Within SevenNet-0 (machine-learned potential), AlIn4P3Sb2 (Imm2) (remark: without LO-TO splitting) is found to have a highest Γ-point phonon frequency of 336 cm^-1.

In the lab, ZnO2 (Pa-3) shows a formation enthalpy of -300 kJ/mol, or -1.04 eV/atom. pyrite-type zinc peroxide was studied in MACE-MPA-0 (machine-learned potential), where its enthalpy of formation equals -0.89 eV/atom.

Al3As5Ga2 (I-4m2) was studied in r2SCAN+D3(BJ)+SOC, where its mean atomic volume equals 22.5 Å3/atom.

Within DFT (PBEsol), B2CaNi2 (C2/c) is found to have an intrinsic resistivity at 300 K of 27.6 μΩ-cm.

CoSi (Pnma) was studied in WC, where its average DOS within approximately ±0.2 eV of the Fermi level equals 0.557 states/eV per atom.

La2NiZn (Amm2) (+3% biaxial strain in the (001) plane) was studied in HISS, where its mean atomic volume equals 27.0 Å3/atom.

Within HSE06 hybrid DFT, HfZr3N (Pm-3m) (remark: doubtful: it includes the strain energy of another functional's geometry) is found to have an enthalpy of formation of -0.74 eV/atom.

Sr2TeBr2 (R-3m) (+2.25% uniaxial strain along [0001], other dimensions held) was studied in DFT-LDA, where its total energy per atom referenced to zero strain equals 0.900 meV per atom and its stress along the uniaxial loading direction (positive for tension) equals 0.418 GPa.

Within DFT (PBEsol), O3Ti (P6322) (on the lattice of IrO3) is found to have a net magnetization of 0.50 μ_B/atom.

O12Pb5Sn3 (P1) (-0.5% biaxial strain in the (001) plane) was studied in r2SCAN meta-GGA, where its longest O bond length in the first coordination shell equals 2.365 Å and its εzz (z normal to the (001) plane) equals 0.422 %.

Within PBEsol+DMFT, HfInTi2 (Cmmm) is found to have a largest screened d-shell local moment in the paramagnetic phase of 0.239 μ_B, a largest instantaneous d-shell magnetic moment of 1.664 μ_B and a quasiparticle mass renormalization of 1.200.

AgAuSiTe4Zn (I-4) was studied in HSE06 hybrid DFT, where its harmonic average of the effective mass of holes over crystal directions equals 0.170 m₀ and its enthalpy of mixing ΔH_mix from the I-42m end members Au2ZnSiTe4 and Ag2ZnSiTe4 equals 0.836 meV per atom.

Co4FeRh (Amm2) was studied in MACE-MPA-0 (machine-learned potential), where its enthalpy of formation equals 0.02 eV/atom.

Sn2GeSi (Pmm2) was studied in DFT (PBEsol) (remark: without LO-TO splitting), where its highest Γ-point phonon frequency equals 338 cm^-1.

Within r2SCAN+SOC, ZrTa2Ru6In3 (Cmmm) is found to have an average DOS within approximately ±0.4 eV of the Fermi level of 0.199 states/eV per atom and an enthalpy of mixing ΔH_mix from the P4/mmm end members TaRu2In and ZrRu2In of -23.98 meV per atom.

IrMgP (P-6m2) was studied in r2SCAN meta-GGA, where its average DOS within approximately ±0.2 eV of the Fermi level equals 0.428 states/eV per atom, its intraband plasma frequency ωp (isotropic average) equals 6.968 eV, its in-plane Drude plasma frequency equals 7.896 eV, its Drude plasma frequency for light polarized along c equals 4.581 eV, its product of resistivity and electron mean free path, averaged over directions equals 9.247 10⁻¹⁶ Ω m² and its basal-plane ρλ equals 7.645 10⁻¹⁶ Ω m².

BaMgSe2 (Cmcm) (on the lattice of BaMgS2) was studied in evGW0@r2SCAN, where its calculated smallest valence-to-conduction band gap at the same k-point equals 3.103 eV.

Within sX-LDA, ScAlF6 (R-3) (remark: doubtful: it includes the strain energy of another functional's geometry) is found to have an enthalpy of mixing ΔH_mix from the R-3c end members AlF3 and ScF3 of -7.381 meV per atom.

Within DFT-LDA, Ge2IrSr (R-3m) is found to have a softest optical mode frequency at q = 0 (negative if unstable) of 72.26 cm^-1.

L12 Fe3Ge (-3% uniaxial strain along [111]) was studied in SevenNet-0 (machine-learned potential) (remark: without LO-TO splitting), where its highest Γ-point phonon frequency equals 232 cm^-1.

Within DFT (PBEsol), BIn3P4 (Pmm2) (on the lattice of Ga3BP4) (remark: doubtful: the gap is so narrow that the bands may be crossed or inverted) is found to have a calculated smallest valence-to-conduction band gap at the same k-point of 0.145 eV.

Pt2Ta (Cmcm) (+1.5% uniaxial strain along [100]) was studied in MACE-MPA-0 (machine-learned potential) (remark: without LO-TO splitting), where its highest Γ-point phonon frequency equals 164 cm^-1.

Within DFT (PBEsol), AlN2RuTa2 (P4/nmm) is found to have a mean atomic volume of 12.4 Å3/atom.

Within r2SCAN meta-GGA, In6LuO2Sc (Fm-3m) is found to have an average DOS within approximately ±0.2 eV of the Fermi level of 0.717 states/eV per atom.

Within OFR2, TiCoAgCu (P4mm) (at 8 GPa) is found to have a mean atomic volume of 12.9 Å3/atom.

Within r2SCAN meta-GGA, MoSnW (I4/mmm) (at 4.5 GPa) is found to have a relative volume change of -2.400 %.

Within PET-OMAD-S (machine-learned potential), Ag2In2SSe3 (C2) is found to have a G_VRH of 13.69 GPa, an aggregate Young's modulus Y (VRH) of 37.59 GPa, a ν (Hill average) of 0.373, a longitudinal wave velocity of the polycrystalline aggregate of 3.468 km s⁻¹, a transverse sound velocity vt of the polycrystalline aggregate of 1.560 km s⁻¹ and a Debye temperature derived from elastic moduli of 176.0 K.

Within r2SCAN meta-GGA, Ge3O8Sn (C2/m) is found to have a ρ of 6.425 g/cm3, an average nearest-neighbour interatomic distance of 1.903 Å, a unit-cell parameter a of 8.956 Å, a b of 5.940 Å, a lattice constant c of 4.515 Å and a lattice angle β of the conventional cell of 90.81 degrees.

Within rVV10, HfS3TeZr (P3m1) (-0.75% biaxial strain in the (0001) plane) is found to have an average DOS within approximately ±0.2 eV of the Fermi level of 0.255 states/eV per atom, a total energy per atom referenced to zero strain of 1.098 meV per atom and an avg. in-plane stress (+ = tension) of -0.887 GPa.

Ag2Se3Sn (Imm2) was studied in DFT (PBEsol), where its mean atomic volume equals 26.9 Å3/atom.

Within rigid-ion Morse (force field), Ge3Mg2O8 (C2/m) is found to have a G_VRH of 58.65 GPa, an aggregate Young's modulus Y (VRH) of 156.8 GPa, a ν (Hill average) of 0.337, a longitudinal wave velocity of the polycrystalline aggregate of 7.066 km s⁻¹, a transverse sound velocity vt of the polycrystalline aggregate of 3.505 km s⁻¹ and a Debye temperature derived from elastic moduli of 533.9 K.

Experimentally, Y2S3 (P21/m) has a density of 3.82 g/cm³. yttrium sulfide (Y2S3) (P-3m1) was studied in DFT (PBEsol), where its ρ equals 4.032 g/cm3, its average nearest-neighbour interatomic distance equals 2.700 Å, its unit-cell parameter a equals 4.299 Å, its lattice constant c equals 7.048 Å and its mean first-shell distance ⟨R⟩ for the S site equals 2.814 Å.